Computed values

1. BaPdBiO₆ [P312]: SevenNet-0 (machine-learned potential) elastic tensor component C44 30.39 GPa, Poisson's ratio (Hill) 0.334, longitudinal wave velocity of the polycrystalline aggregate 4.419 km s⁻¹, shear sound speed (polycrystalline) 2.204 km s⁻¹, elastic Debye temperature θD 286.5 K
2. CaAg2Te2 [P-3m1]: PET-OMAD-S (machine-learned potential) elastic tensor component C44 7.54 GPa, Poisson's ratio (Hill) 0.379, longitudinal wave velocity of the polycrystalline aggregate 3.161 km s⁻¹, shear sound speed (polycrystalline) 1.394 km s⁻¹, elastic Debye temperature θD 157.3 K
3. NbZr2SiC4 [P3m1]: MACE-MPA-0 (machine-learned potential) elastic tensor component C44 26.12 GPa, Poisson's ratio (Hill) 0.399, longitudinal wave velocity of the polycrystalline aggregate 6.275 km s⁻¹, shear sound speed (polycrystalline) 2.578 km s⁻¹, elastic Debye temperature θD 355.8 K
4. Ga₃B₂NP₄ [R3m]: PET-MAD-S 1.6 (machine-learned potential) elastic tensor component C44 79.62 GPa, Poisson's ratio (Hill) 0.219, Vickers hardness HV from an empirical formula 12.69 GPa, longitudinal wave velocity of the polycrystalline aggregate 7.512 km s⁻¹, shear sound speed (polycrystalline) 4.507 km s⁻¹, elastic Debye temperature θD 604.6 K
5. Ti₂MoPd [P4/mmm]: EAM (force field) elastic tensor component C44 91.91 GPa, Poisson's ratio (Hill) 0.340, longitudinal wave velocity of the polycrystalline aggregate 5.599 km s⁻¹, shear sound speed (polycrystalline) 2.756 km s⁻¹, elastic Debye temperature θD 360.7 K
6. ScZrRu₂ [P4/mmm]: MACE-MPA-0 (machine-learned potential) elastic tensor component C44 50.39 GPa, Poisson's ratio (Hill) 0.291, longitudinal wave velocity of the polycrystalline aggregate 5.644 km s⁻¹, shear sound speed (polycrystalline) 3.064 km s⁻¹, elastic Debye temperature θD 394.6 K
7. CdZn₂Se₂Te [P3m1]: PET-OMat-S+D3(BJ) (machine-learned potential) elastic tensor component C44 15.15 GPa, Poisson's ratio (Hill) 0.336, longitudinal wave velocity of the polycrystalline aggregate 3.681 km s⁻¹, shear sound speed (polycrystalline) 1.831 km s⁻¹, elastic Debye temperature θD 205.5 K
8. Pb₂AlNbO₆ [Fm-3m]: GGA-PBEsol elastic tensor component C44 107.5 GPa, Poisson's ratio (Hill) 0.280, longitudinal wave velocity of the polycrystalline aggregate 5.980 km s⁻¹, shear sound speed (polycrystalline) 3.305 km s⁻¹, elastic Debye temperature θD 479.2 K
9. ScAuO2 [R-3m]: SevenNet-0 (machine-learned potential) elastic tensor component C44 12.61 GPa, Poisson's ratio (Hill) 0.391, longitudinal wave velocity of the polycrystalline aggregate 4.737 km s⁻¹, shear sound speed (polycrystalline) 2.006 km s⁻¹, elastic Debye temperature θD 278.5 K
10. LaNb₂Ru₃ [P4/mmm]: SevenNet-0 (machine-learned potential) elastic tensor component C44 3.42 GPa, Poisson's ratio (Hill) 0.460, longitudinal wave velocity of the polycrystalline aggregate 4.390 km s⁻¹, shear sound speed (polycrystalline) 1.198 km s⁻¹, elastic Debye temperature θD 155.2 K
11. AgZnBiO₄ [I-4]: MACE-MPA-0 (machine-learned potential) (remark: doubtful: it relaxed to a cell whose proportions differ from the given one's by over 8%) elastic tensor component C44 14.65 GPa, Poisson's ratio (Hill) 0.372, longitudinal wave velocity of the polycrystalline aggregate 2.977 km s⁻¹, shear sound speed (polycrystalline) 1.342 km s⁻¹, elastic Debye temperature θD 173.2 K
12. Hf3Ru2Cu [P4/mmm]: SevenNet-l3i5 (machine-learned potential) elastic tensor component C44 36.40 GPa, Poisson's ratio (Hill) 0.401, longitudinal wave velocity of the polycrystalline aggregate 4.005 km s⁻¹, shear sound speed (polycrystalline) 1.627 km s⁻¹, elastic Debye temperature θD 212.2 K